formula, case, functional, remark, result
clean NiAl(110), "surface Al atom (bonded to 6 Ni and 3 Al, and to F and S of the adsorbate; 0.1 Å above the adsorbate-free surface's top heavy atom) beside reacted SF4 (split into S (on Al and Ni), 2 × F (on Al and Ni) and 2 × F (on Al)), coverage 1.08 per nm²", PBEsol ΔSCF on r2SCAN+rVV10 geometries, "its lab check passed, but had no case like this; its calibration, in a metal, may not carry over; other products may be lower", Al 2p3/2 XPS peak position on a Fermi-referenced binding-energy scale calibrated with one measured line 73.26 eV
amorphous Al2O3 with 7.2 OH per nm², "surface Al atom (bonded to 4 O, and to C of the adsorbate; 1.5 Å below the adsorbate-free surface's top heavy atom) beside intact adsorbed CH2, coverage 0.90 per nm²", r2SCAN ΔSCF on r2SCAN+rVV10 geometries, "one small patch, and a learned potential made the glass; the surface is metastable, as it has a lower form; its calibration, in a metal, may not carry over; at best metastable, as a reacted form is lower; a bond of the surface opens", binding energy Eb of the aluminum 2p3/2 level with respect to the vacuum level of the surface without adsorbates (calibrated to one measured line) 79.39 eV
"AlN(0001), with three F for every four top Al atoms", "surface Al atom (bonded to 3 N and F; 1.8 Å below the adsorbate-free surface's top heavy atom; Al-N 1.86 to 1.92 Å, Al-F 1.92 Å; one of 2 alike) beside reacted HCl (split into Cl (on Al) and H (on F)), coverage 1.00 per nm²", PBEsol ΔSCF on r2SCAN+rVV10 geometries, "its lab check passed, but had no case like this; the slab has an unscreened polarization field; the slab's own field lowers the top's lines by roughly 0.55 eV against the substrate's; its calibration, in a metal, may not carry over; other products may be lower", binding energy Eb of the aluminum 2p3/2 level with respect to the vacuum level of the surface without adsorbates (calibrated to one measured line) 80.74 eV
adsorbate-free Al (111) facet, "Al atom (bonded to 2 C and Cl) of intact adsorbed AlMe2Cl, coverage 0.91 per nm²", RPBE ΔSCF on r2SCAN+rVV10 geometries, "its lab check passed, but had no case like this", Al 2p3/2 XPS peak position on a Fermi-referenced binding-energy scale calibrated with one measured line 72.94 eV; Al 2p3/2 BE shift from the substrate signal 0.29 eV
clean RuAl(110), "surface Al atom (bonded to 6 Ru and 4 Al, and to C of the adsorbate; level with the adsorbate-free surface's top heavy atom) beside reacted ZnMe2 (split into CH3Zn (on Ru) and CH3 (on Al and Ru)), coverage 1.00 per nm²", PBEsol ΔSCF on r2SCAN+rVV10 geometries, "its lab check passed, but had no case like this; its calibration, in a metal, may not carry over; other products may be lower", Al 2p3/2 XPS peak position on a Fermi-referenced binding-energy scale calibrated with one measured line 72.34 eV